{"formula": "Li3RuO4", "sg": "P2/c", "case": "Cl replacing O (next to 5 Li and 1 Ru), 1 in 16", "xc": "r2SCANh", "calculated largest gap near E_F [eV]": 1.667, "calculated gap between the highest occupied and lowest unoccupied levels [eV]": 1.667, "total spin moment per cell [μ_B]": 1, "maximum site-projected spin moment [μ_B]": 2.046}
{"formula": "Na4BaAs2", "sg": "R-3m", "case": "neutral Ba antisite on the Na site (11-fold site), 28-atom cell", "xc": "PBEsol", "calculated largest gap near E_F [eV]": 0.669, "calculated gap between the highest occupied and lowest unoccupied levels [eV]": 0.000}
{"formula": "Ba2HFBr2", "sg": "P-4m2", "case": "I substituting for Br, 1 in 8", "xc": "AM05", "calculated largest gap near E_F [eV]": 4.011, "calculated gap between the highest occupied and lowest unoccupied levels [eV]": 4.011}
{"formula": "K2Pt", "sg": "Fm-3m", "xc": "r2SCAN", "calculated largest gap near E_F [eV]": 1.571, "calculated gap between the highest occupied and lowest unoccupied levels [eV]": 1.571}